{"formula": "HCOO_ad on the molybdenum (321) facet already bearing Cp ligands at a surface density of 2.4 nm⁻²", "case": "1.67 nm² cell", "xc": "r2SCAN+rVV10//rev-vdW-DF2", "remark": "the same calculation in rev-vdW-DF2 missed its lab check on clean surfaces; the layer has a lower arrangement that the search missed; the clean surface's cell may differ in width", "adsorption energy difference from the bare surface (positive if weaker) [eV]": 0.07}
{"formula": "Rh(hfac)(CO)2 adsorbed on Rh(111) precovered with 10.2 Si per nm²", "case": "1.57 nm² cell, hfac: hexafluoroacetylacetonate", "xc": "RPBE//rev-vdW-DF2", "remark": "the same calculation in rev-vdW-DF2 missed its lab check on clean surfaces; the surface itself rearranges; it binds differently on the clean surface", "adsorption energy difference from the bare surface (positive if weaker) [eV]": -0.67}
{"formula": "CO2(ads) on O-precovered Ir(211) with an O areal density of 9.1 × 10^14 cm⁻²", "case": "1.09 nm² cell", "xc": "RPBE//rev-vdW-DF2", "remark": "the same calculation in rev-vdW-DF2 missed its lab check on clean surfaces; the layer has a lower arrangement that the search missed; the search may have missed a lower arrangement of the layer; it binds differently on the clean surface", "adsorption energy difference from the bare surface (positive if weaker) [eV]": 0.18}
{"formula": "N2H4 on Ru(10-15) with 0.6 p-cymene nm⁻² preadsorbed", "case": "1.69 nm² cell, cymene: p-cymene", "xc": "r2SCAN+rVV10//rev-vdW-DF2", "remark": "the same calculation in rev-vdW-DF2 missed its lab check on clean surfaces; the search may have missed a lower arrangement of the layer; the clean surface's cell may differ in width", "adsorption energy difference from the bare surface (positive if weaker) [eV]": 0.20}